Computed values

With DFT (LDA), we obtain for SrZrP2O8 [P-3m1, no. 164] a hole mass (harmonic mean over directions) of 2.229 m_e, a shear modulus (Hill average) of 46.20 GPa, a Young's modulus (Hill average) of 117.7 GPa, an elastic constant C11 of 185.9 GPa and an elastic constant C12 of 88.04 GPa. With DFT-PBEsol, we obtain for Al6PAs4Sb [P3m1, no. 156] a hole mass (harmonic mean over directions) of 0.283 m_e, a shear modulus (Hill average) of 36.67 GPa, a Young's modulus (Hill average) of 93.65 GPa, an elastic constant C11 of 123.9 GPa and an elastic constant C12 of 48.00 GPa. Calculations on Fr5CuO2Te [P4/mmm, no. 123] ((110) biaxial strain, ε = -1%) with DFT-PBEsol yield a volume of 38.0 Å³/atom. Calculations on NbCu3 [Pm-3m] with HSE12 yield a lowest optical phonon at the zone centre (negative if imaginary) of 64.31 cm⁻¹.